Calculated properties

* M'-type TmTaO4: HSE06 (remark: 4f moments left out) net moment 0.00 μB per atom
* Na6LiScAl2Sn2O12 [C2/m]: r2SCAN net moment 0.00 μB per atom